DFT results

[N12] Pt12WMg3 (#123), Sn-for-Mg substitution (site 1 of 2), site fraction 1/6 (remark: doubtful): energy of substitution = 0.1 eV
[SevenNet-0 (machine-learned potential)] zinc-blende SiGe (F-43m), Li substituting for Si, 1 in 27: energy of substitution = 0.8 eV
[GGA-PBEsol] PdLuLiGe (#216), Zr-for-Lu substitution, site fraction 1/8 (remark: doubtful): energy of substitution = 0.7 eV
[PET-MAD-S 1.6 (machine-learned potential)] ScTe (P63/mmc), Nb substituting for Sc, 1 in 16: energy of substitution = 2.5 eV
[r2SCAN meta-GGA] Zn4Hg3Te7 (#1), Al-for-Hg substitution (site 1 of 3), site fraction 1/6 (remark: doubtful): energy of substitution = 0.1 eV
[MACE-MPA-0 (machine-learned potential)] PtPd3P (C2/m), Ir substituting for Pt, 1 in 6: energy of substitution = 0.6 eV
[r2SCAN+rVV10] SnSb2Te4 (#166), Sc-for-Sb substitution, site fraction 1/8: energy of substitution = -3.2 eV
[AM05] Al9NbTi2 (#139), Hf-for-Ti substitution, site fraction 1/8 (remark: doubtful: it includes the strain energy of another functional's geometry): energy of substitution = 0.1 eV
[MACE-MPA-0 (machine-learned potential)] L12 Co3Ta, Nb-for-Co substitution, site fraction 1/24: energy of substitution = 1.3 eV
[rMS-RPBEl] InZn3Pt4Sr2 (#115), Ga-for-In substitution, site fraction 1/4 (remark: doubtful: it includes the strain energy of another functional's geometry): energy of substitution = -0.5 eV
[PET-MAD-S 1.6 (machine-learned potential)] Ta2ZrHfTe8 (#164), S-for-Te substitution (site 1 of 4), site fraction 1/24 (remark: doubtful: it includes the strain energy of another functional's geometry): energy of substitution = -1.1 eV
[DFT-LDA] PtSe2, Ga substituting for Pt in a sheet, 1 in 12 (remark: doubtful: it includes the strain energy of another functional's geometry): energy of substitution = 0.0 eV
[PET-OMat-S (machine-learned potential)] Ga6Fe6Sc (#12), Al-for-Ga substitution (site 2 of 3), site fraction 1/12: energy of substitution = -0.3 eV
[PET-OMat-S (machine-learned potential)] Ti3Ge (#139), Si-for-Ge substitution, site fraction 1/9: energy of substitution = -0.2 eV
[HSE06 hybrid DFT] ZrS (#109), Hf-for-Zr substitution, site fraction 1/18: energy of substitution = 0.4 eV
[r2SCAN meta-GGA] Co2Ta (#227), In-for-Co substitution, site fraction 1/16 (remark: doubtful): energy of substitution = 1.5 eV